Calculated properties

1. ZB AsGa, magnesium–silicon defect pair (Mg_Ga–Si_Ga), charge 0, Cs symmetry, local vibrational mode: the 3rd highest of 6: HSE06 at r2SCAN's lattice harmonic wavenumber (64-site cell, one k-point) 379 cm-1
2. α-cristobalite SiO₂(101) surface with 4.9 single silanol groups per nm², band of the O-H stretch of hydrogen-bonded OH bonded to Si (the lower in wavenumber of 2 such; one mode per cell) at the reacting site after the step O-Ru(EtCp)* + N2H4 → O-Ru(NHNH2)* + EtCpH (earlier: Ru(EtCp)(dmpd) binds at O-H and loses dmpd as Hdmpd; dmpd = 2,4-dimethylpentadienyl), 1.6 nm² cell: r2SCAN+rVV10 (remark: the product may have lower forms) mean length of the stretching bonds 1.020 Å, Cartesian force constant between the bond's two atoms (along the bond) 25.9 eV/Å², hydrogen-bond length from H to N 1.56 Å
3. W(110) slab with a p(2×1) array of O adatoms in threefold-coordinated hollows (½ monolayer), O atom (in CO; bonded to C) of reacted Mo(CO)6 (split into C5MoO5 (on O) and CO (on W)), coverage 0.88 per nm²: r2SCAN ΔSCF on r2SCAN+rVV10 geometries (remark: not checked against measurements; other products may be lower) core-level O 1s binding-energy shift (relative to O bonded to C in gaseous hexacarbonylmolybdenum, after adding the adsorbate-free surface's work function) -3.53 eV, initial-state part of the O 1s shift (relative to O bonded to C in gaseous hexacarbonylmolybdenum, after adding the adsorbate-free surface's work function) -0.55 eV, final-state (screening) part of the O 1s shift (relative to O bonded to C in gaseous hexacarbonylmolybdenum, after adding the adsorbate-free surface's work function) -2.98 eV
4. amorphous In-Ga-Zn oxide (In:Ga:Zn = 10:1:1), O atom (bonded to 2 In, 1 Ga and 1 Zn; to 3 In and 1 Ga without the defect; 2.40 Å from the defect) at an O vacancy holding two H (charge +2; as one H on metal and a hydroxyl; the missing O was bonded to 2 Ga and 1 Zn; nearest metals Ga at 1.8 Å, Zn at 1.9 Å, Ga at 2.8 Å, Ga at 3.2 Å and In at 3.5 Å): r2SCAN (remark: such values missed their lab check; a learned potential made the glass; the sign means little, as η is near 1) quadrupole coupling C_Q of ¹⁷O -1.83 MHz, field-gradient asymmetry η 0.97
5. elementary step HCHO* → HCO* + H* on the Ru(0001) surface precovered by 3.1 Me-amd nm⁻², 1.59 nm² cell, Me-amd: N,N'-dimethylacetamidinate: harmonic transition-state theory on rev-vdW-DF2 (remark: this method missed its lab check on clean surfaces' barriers) log10 of the forward rate constant in s⁻¹ (200 °C) 13.0, log10 of the forward rate constant in s⁻¹ (300 °C) 13.0, log10 of the forward rate constant in s⁻¹ (400 °C) 13.0
6. reaction Mo(PhEt)2* → Mo(cyclo[C(CHCH3)CHCHCHCHCH])(PhEt)* + H* on Mo(110), PhEt: ethylbenzene: harmonic transition-state theory on RPBE//rev-vdW-DF2 (remark: an adsorbate's ring lies on the surface, and has nearly left its metal) log10 of the backward rate constant in s⁻¹ (300 °C, per site at unit coverages) -9.9
7. rhombohedral FOY, niobium substitutional on yttrium: r2SCAN Bader charge of the Nb atom (defect charge +2) 2.86 e, Bader charge of the Nb atom (defect charge +1) 2.47 e, Bader charge of the Nb atom (defect charge 0) 2.07 e
8. a-InZnO (In:Zn = 1:3), Zn atom (with a share of the trapped electrons; neighbours O at 1.97, 2.09 and 2.12 Å; nearest metal In at 2.55 Å; 4.7 Å from the defect) at interstitial H (charge -1; as a hydroxyl; nearest metals In at 2.6 Å, Zn at 2.7 Å, In at 2.7 Å, Zn at 2.9 Å and Zn at 2.9 Å): HSE06 on r2SCAN geometries (remark: such values missed their lab check; a learned potential made the glass; it may ionize in a larger cell; metals trap two of the electrons, and in HSE06 such forms are almost never as stable as charge +1; includes a lasting rearrangement of the glass) quadrupole coupling C_Q of ⁶⁷Zn 27.8 MHz, field-gradient asymmetry η 0.71
9. a-InGaZnO (In:Ga:Zn = 4:1:1), In atom (with a share of the trapped electrons; neighbours O at 2.08, 2.18, 2.21 and 2.23 Å; nearest metal In at 2.99 Å; 1.88 Å from the defect) at an O vacancy with one H 4.0 Å away (charge -1; as H on metal; the missing O was bonded to 4 In; the metals nearest to the vacant site are In at 1.7 Å, In at 1.9 Å, In at 2.0 Å, Zn at 3.7 Å and Ga at 3.8 Å): r2SCAN (remark: such values missed their lab check, which had only other elements; a learned potential made the glass; metals trap two of the electrons, and in HSE06 such forms are almost never as stable as charge +1; the sign means little, as η is near 1) quadrupole coupling C_Q of ¹¹⁵In -200 MHz, field-gradient asymmetry η 0.85
10. O₄SiZr [I4₁/amd], phosphorus–vacancy defect pair (P_Si–V_O), charge -3, atom: Zr with 7 O at 2.18 to 2.51 Å and 1 P at 2.40 Å, 2.4 Å from the defect: HSE06 ΔSCF on r2SCAN geometries (remark: such values missed their lab check, which had only other elements) core-level Zr 3d binding-energy shift (relative to the perfect crystal) -2.92 eV
11. O₂* → 2 O* over hfac-covered Ir(211) at an hfac density of 1.6 nm⁻², 1.82 nm² cell, hfac: hexafluoroacetylacetonate: RPBE//rev-vdW-DF2 activation barrier from the adsorbed reactant 0.01 eV, reverse activation barrier from the separately adsorbed products 2.08 eV
12. AlMo₃ [Pm3̄n], Arᵢ diffusion: RPBE on rescaled r2SCAN geometries (remark: not checked against measurements) migration barrier for diffusion in three dimensions (without zero-point energy) 0.42 eV, migration barrier for diffusion in three dimensions (with zero-point energy from r2SCAN) 0.41 eV
13. pristine Al(111), band of the Al-Cl stretch of Cl bonded to Al and Mo (mixed with the motion of the slab's own bonds; the lower in wavenumber of 2 such; 2 modes per cell) at the reacting site after the step MoCl4* → MoCl3* + Cl* (earlier: MoCl5 dissociates at its bond to Cl), 1.1 nm² cell: rev-vdW-DF2 (remark: the product may have lower forms) mean length of the stretching bonds 2.260 Å
14. O_i near the Al₂O₃/GaN(0001) interface, 3.8 Å into the amorphous Al2O3 from interface 1, the Ga face, (0001), of GaN against Al2O3, bonded to 2 Al + 1 O at charge 0, bonded to 3 Al at charge -2: TASK (remark: one site in one model; a metastable level in HSE06; the same calculation in HSE06 missed its lab check) transition level above valence band of GaN (0/-1) 0.58 eV, transition level above valence band of GaN (-1/-2) 0.29 eV
15. wurtzite ZnO(0001) capacitor with Zr(0001) electrodes under short-circuit boundary conditions, 8 cation planes thick, hcp Zr strained to fit the film, single domain: r2SCAN+rVV10 (remark: not checked against measurements; an interface reacted; a band edge is near the Fermi level in r2SCAN+rVV10, so carriers may spill into the film) out-of-plane polarization in the film's middle as a share of the bulk's 100 %
16. diffusion of the interstitial C in bulk B20 CoSi: PBEsol (remark: the same calculation in r2SCAN missed its lab check) migration barrier 0.47 eV
17. Si–Si bond breaking by HF attack on SiF₃-SiH₂F in water (cluster model for Si), 3 further explicit waters, etchant at 1 mol/L, an alternative to the lowest path found, associative path: LC-ωPBE-D3(BJ)/SMD//B3LYP-D4 (remark: this method missed its lab check) Gibbs energy barrier at 25 °C (largest rise from the reactants or any minimum reached first) 121.1 kJ/mol
18. gas-phase abstraction reaction of Al(C₂H₅)₃ with CF₃ to give Al(C₂H₄)(C₂H₅)₂ and CHF₃: transition-state theory with Eckart tunneling on PW6B95-D3(BJ)//ωB97X-D3(BJ) log10 of the rate constant in cm³ molecule⁻¹ s⁻¹ (100 °C, high-pressure limit) -15.9, log10 of the rate constant in cm³ molecule⁻¹ s⁻¹ (200 °C, high-pressure limit) -15.7, log10 of the rate constant in cm³ molecule⁻¹ s⁻¹ (300 °C, high-pressure limit) -15.5, log10 of the rate constant in cm³ molecule⁻¹ s⁻¹ (400 °C, high-pressure limit) -15.3
19. reaction Rh(hfac)(CO)2* → Rh(CF3C(O)CC(CF3)O)(CO)2* + H* on Rh(100), hfac: hexafluoroacetylacetonate: harmonic transition-state theory on RPBE//rev-vdW-DF2 log10 of the forward rate constant in s⁻¹ (200 °C) 1.8, log10 of the forward rate constant in s⁻¹ (300 °C) 3.9, log10 of the forward rate constant in s⁻¹ (400 °C) 5.3, log10 of the backward rate constant in s⁻¹ (300 °C, per site at unit coverages) 4.1, log10 of the reaction probability per collision from the gas (300 °C) -3.5
20. bare anatase TiO2(101), Si atom (bonded to 3 H and N; one of 3 alike) of intact adsorbed trisilylamine, coverage 0.86 per nm²: r2SCAN on r2SCAN+rVV10 geometries (remark: at best metastable, as a reacted form is lower) Bader charge of Si (ground state) 2.74 e, Bader charge of Si (with the core hole, counting its charge) 2.12 e, adsorbate's gain of Bader electrons with the core hole (which overstates the charge transfer) 0.12, range of the initial-state Si 2p3/2 shifts over the like atoms (highest less lowest) 0.29 eV
21. w-AlN, gallium–sulfur defect pair (Ga_Al–S_N), charge 0, spin 1/2, about Cs symmetry, nucleus: Al with 4 N at 1.87 to 1.90 Å, 4.93 Å from the atom with the most spin, mean of 2 alike: HSE06 (remark: the isotropic part lacks core polarization) isotropic ²⁷Al hyperfine coupling a 31.8 MHz, axial ²⁷Al hyperfine coupling b (A∥ = a + 2b) 1.28 MHz
22. encounter complex of the gas-phase O transfer MoBr₄ + N₂O → MoOBr₄ + N₂, triplet: PBE0-D3(BJ)//ωB97X-D3(BJ) (remark: not checked against measurements) enthalpy at 298 K relative to the separated reactants -7.2 kJ/mol
23. the reaction cyclo[C(CH3)CH2CH2CH2CH]* → cyclo[C(CH3)CH2CH2CHCH]* + H* on Al-terminated D023-ZrAl3(110): rev-vdW-DF2 C-H distance in the transition state (breaking bond) 1.53 Å, magnitude of the transition state's imaginary frequency (rigid slab) 1050 cm-1, net Bader charge on the adsorbate in the transition state -1.41 e, zero-point correction to the forward barrier -0.17 eV
24. the aqueous cleavage of the Sc-N bond of ScCl2(H2O)-NHSc(OH)2(H2O) (a cluster model of ScN) by HF with H3O⁺, 3 further explicit waters, etchant at 1 mol/L, its parts already together, a path on which the metal first binds the new group: r2SCAN-D4/SMD//B3LYP-D4 (remark: this method missed its lab check; no saddle was found, so a constrained structure stands in for it; a structure keeps a stray imaginary mode; includes the metal's uptake of water; the metal may hold too few waters; forms with a further bridge, which can be much lower, were left out) Gibbs energy of the second transition state relative to the separated reactants (Sc-N breaks, 25 °C) -120.9 kJ/mol